Calculated properties

crystal & case & method & net spin magnetization integrated over the cell [μ_B] & highest spin moment of any atom [μ_B] \\
\hline
reidite (zirconium orthosilicate) & neutral missing Zr atom, 24-atom cell & DFT-PBEsol & 4 & 0.475 \\